First-principles data

Task: estimate the HSE result for Li2ZnO2 (P42/nmc).
Answer: heat of formation -1.7 eV atom⁻¹

Q: What does r2SCAN+rVV10 give for Ba₂OS (R-3m)?
A: The heat of formation is -2.6 eV atom⁻¹.

Q: What does r²SCAN give for LiInSi₂O₆ clinopyroxene?
A: The heat of formation is -2.7 eV atom⁻¹.

Task: estimate the r2SCAN+rVV10 result for SrLaSn₂As₃ (R3m).
Answer: heat of formation -1.0 eV atom⁻¹

Q: What does r²SCAN give for LuIn2F9 (C2/c)?
A: The heat of formation is -3.3 eV atom⁻¹.

Task: estimate the GGA-PBEsol result for Ni₂CuAuSn₄ (P-3m1).
Answer: heat of formation -0.2 eV atom⁻¹

Task: estimate the r²SCAN result for CoIrBeSi (F-43m).
Answer: heat of formation -0.6 eV atom⁻¹

Task: estimate the r2SCAN+rVV10 result for InThTe (P4/nmm).
Answer: heat of formation -1.0 eV atom⁻¹

Q: What does r2SCAN+rVV10 give for Ba₂AcAu₃Si₃ (P6₃/mmc)?
A: The heat of formation is -0.7 eV atom⁻¹.

Q: What does r²SCAN give for boron phosphate (BPO₄) (Pa-3)?
A: The heat of formation is -2.4 eV atom⁻¹.

Q: What does r²SCAN give for Zn₃Al (Pm-3m)?
A: The heat of formation is 0.0 eV atom⁻¹.

Task: estimate the r2SCAN+rVV10 result for Ba₂PCl (R-3m).
Answer: heat of formation -2.0 eV atom⁻¹

Q: What does r²SCAN give for MoMn2P12 (C2/c)?
A: The heat of formation is -0.4 eV atom⁻¹.

Task: estimate the r2SCAN+rVV10 result for Cs₂MgCdCl₆ (P-3m1).
Answer: heat of formation -2.1 eV atom⁻¹

Q: What does r2SCAN+rVV10 give for Pb₂I₃Br (Pmn2₁)?
A: The heat of formation is -0.8 eV atom⁻¹.

Task: estimate the rev-vdW-DF2 result for CaSb₂Br₂ (R-3m).
Answer: heat of formation -1.2 eV atom⁻¹

Task: estimate the r2SCAN+rVV10 result for LiBeN (P2₁/c).
Answer: heat of formation -1.0 eV atom⁻¹

Task: estimate the r2SCAN+U result for Cd₂Mn₃O₈ (C2/m).
Answer: heat of formation -1.8 eV atom⁻¹

Q: What does r²SCAN give for SrPdSi₃ (I4mm)?
A: The heat of formation is -0.5 eV atom⁻¹.

Task: estimate the r2SCAN+rVV10 result for SrGaH₅ (P4/nmm).
Answer: heat of formation -0.2 eV atom⁻¹

Task: estimate the r²SCAN result for Pd₃Sb (Fm-3m).
Answer: heat of formation -0.4 eV atom⁻¹

Task: estimate the r2SCAN+rVV10 result for CsReO4 (Pnma).
Answer: heat of formation -2.1 eV atom⁻¹
Experiment gives it a formation enthalpy of -1076 kJ/mol, or -1.859 eV/atom (298 K).

Task: estimate the r²SCAN result for Nowotny–Juza lithium zinc phosphide.
Answer: heat of formation -0.5 eV atom⁻¹

Task: estimate the optB86b-vdW result for Cu5AuI6 (C222).
Answer: heat of formation -0.1 eV atom⁻¹